Simulation summary

non-crystalline InGaZnO₄, O atom (bonded to 1 In and 2 Ga; 3.42 Å from the defect) at an O vacancy (charge +2; the missing O was bonded to 1 In, 2 Ga and 1 Zn; nearest metals Ga at 2.2 Å, Ga at 2.2 Å, In at 2.3 Å, Zn at 2.7 Å and In at 3.3 Å) / LAK on r2SCAN geometries (remark: such values missed their lab check; a learned potential made the glass) / C_Q (e²qQ/h) of ¹⁷O 5.65 MHz
amorphous gallium-zinc oxide (5:1 Ga:Zn), O atom (bonded to 3 Ga at 1.86 to 1.87 Å), melt-quench model no. 2, without defects / DFT (r2SCAN) (remark: such values missed their lab check; a learned potential made the glass) / C_Q (e²qQ/h) of ¹⁷O 5.59 MHz / electric-field-gradient (EFG) asymmetry η 0.34
a-In–Ga–Zn–O with cation ratio In:Ga:Zn = 2:1:1, O atom (bonded to 2 Ga and 1 Zn; 2.34 Å from the defect) at an O vacancy (charge +2; the missing O was bonded to 2 In and 2 Zn; nearest metals Zn at 1.8 Å, Zn at 2.1 Å, In at 2.3 Å, In at 2.7 Å and Ga at 3.3 Å) / DFT (r2SCAN) (remark: such values missed their lab check; a learned potential made the glass; includes a lasting rearrangement of the glass) / C_Q (e²qQ/h) of ¹⁷O 5.46 MHz / electric-field-gradient (EFG) asymmetry η 0.52
amorphous indium-gallium oxide (3:1 In:Ga), O atom (bonded to 2 In and 1 Ga; 3.49 Å from the defect) at an O vacancy holding one H (charge +1; as H on metal; the missing O was bonded to 4 In; nearest metals In at 2.1 Å, In at 2.2 Å, In at 2.3 Å, In at 3.0 Å and Ga at 3.3 Å) / DFT (r2SCAN) (remark: such values missed their lab check; a learned potential made the glass) / C_Q (e²qQ/h) of ¹⁷O -3.91 MHz / electric-field-gradient (EFG) asymmetry η 0.57